Simulation summary

formula, system, theory, result
the first intermediate in the aqueous cleavage of the Si-O bond of Si(OH)3-OAs(OH)2 (a cluster model of arsenic-doped oxide) by HF2⁻, "3 further explicit waters, etchant at 1 mol/L, associative path; at this point: adduct", B3LYP-D4/C-PCM, internuclear distance of the scissile Si–O bond to the leaving group 1.678 Å; Si–F bond distance (new bond) 1.771 Å; entering group–reaction centre–leaving group bond angle 87 deg
second transition state for Si–O bond breaking in aqueous SiO2 etching by H2O with the aid of H3PO4 (cluster model Si(OH)F2-OSi(OH)3), "3 further explicit waters, etchant at 1 mol/L, associative path; at this point: H transfer", B3LYP-D4/C-PCM, internuclear distance of the scissile Si–O bond to the leaving group 1.671 Å; magnitude of the imaginary wavenumber 359 cm⁻¹
fourth transition state in the aqueous cleavage of the Si-O bond of Si(OSiH3)(OH)2-OSiH3 (a cluster model of SiO2) by water (helped by acetic acid), "3 further explicit waters, etchant at 1 mol/L, associative path; at this point: Si-O breaks", B3LYP-D4/C-PCM, internuclear distance of the scissile Si–O bond to the leaving group 2.298 Å; magnitude of the imaginary wavenumber 140 cm⁻¹
"second transition state in the aqueous cleavage of the Si-O bond of Si(OH)-O at a corner of the prism Si6O9, on the edge between its two triangles, whose other corners bear H (a cluster model of SiO2) by HF", "3 further explicit waters, etchant at 1 mol/L, associative path; at this point: 2 H transfers", B3LYP-D4/C-PCM, internuclear distance of the scissile Si–O bond to the leaving group 1.946 Å; magnitude of the imaginary wavenumber 204 cm⁻¹
intermediate 1 in the scission of the Si-O bond of SiO2 (cluster model Si(OSiH3)3-OH) by the NH2O⁻ anion in an aqueous medium, "3 further explicit waters, etchant at 1 mol/L, associative path; at this point: adduct", B3LYP-D4/C-PCM, internuclear distance of the scissile Si–O bond to the leaving group 1.691 Å
intermediate in the aqueous cleavage of the Si-O bond of Si(OH)3-OTi(OH)3 (a cluster model of a silicate of Ti) by OH⁻, "3 further explicit waters, etchant at 1 mol/L, associative path; at this point: adduct", B3LYP-D4/C-PCM, internuclear distance of the scissile Si–O bond to the leaving group 1.773 Å
second intermediate in the aqueous cleavage of the Si-O bond of Si(OH)F2-OSiH3 (a cluster model of SiO2) by H2O2 (keeping its O-O bond), "3 further explicit waters, etchant at 1 mol/L, associative path; at this point: adduct", B3LYP-D4/C-PCM, internuclear distance of the scissile Si–O bond to the leaving group 1.867 Å
second saddle point on the path by which HF and H3O⁺ together cleave the Si–O bond of the SiO2 model compound SiF3-OSi(OH)F2 in water, "3 further explicit waters, etchant at 1 mol/L, its parts already together, associative path; at this point: Si-O forms", B3LYP-D4/C-PCM, internuclear distance of the scissile Si–O bond to the leaving group 1.686 Å; magnitude of the imaginary wavenumber 58 cm⁻¹; length of the forming Si–O bond 2.824 Å; angle θ between the incipient bond and the bond to the leaving group (LG) 75 deg
"intermediate in the aqueous cleavage of the Si-O bond of SiF-O at a corner of the cage Si4O6, whose other corners bear H (a cluster model of SiO2) by HF with H3O⁺", "3 further explicit waters, etchant at 1 mol/L, its parts already together, associative path; at this point: adduct", B3LYP-D4/C-PCM, internuclear distance of the scissile Si–O bond to the leaving group 1.836 Å
the reactant complex of the gas-phase reaction Si(CH3)3(OCH3) + Si(O)(OSiH3)2 → Si(CH3)3(OSi(OCH3)(OSiH3)2), "singlet; second reactant: a molecular model of a silanone, which is an Si=O; surface modeled: silica", ωB97X-D3(BJ), "r(Si–O) of the scissile bond 1.77 Å; Si-O Mayer bond order (bond broken by the reaction) 0.73; silicon–oxygen distance of the shorter bond formed during the reaction 1.80 Å; Si–O bond order (Mayer) for the shorter of the bonds formed in the reaction 0.64; Si–O distance for the longer bond formed in the reaction 2.94 Å; Si-O Mayer index, longer of the reaction's new bonds 0.07"
the third intermediate in the aqueous cleavage of the Si-O bond of SiF3-OSi(OH)2F (a cluster model of SiO2) by OH⁻, "3 further explicit waters, etchant at 1 mol/L, associative path; at this point: adduct", B3LYP-D4/C-PCM, internuclear distance of the scissile Si–O bond to the leaving group 1.731 Å
second intermediate in the aqueous cleavage of the Si-O bond of Si(OH)3-OGa(OH)2(H2O) (a cluster model of a silicate of Ga) by HF2⁻, "3 further explicit waters, etchant at 1 mol/L, associative path; at this point: adduct", B3LYP-D4/C-PCM, internuclear distance of the scissile Si–O bond to the leaving group 1.798 Å; Si–F bond distance (new bond) 1.729 Å; entering group–reaction centre–leaving group bond angle 179 deg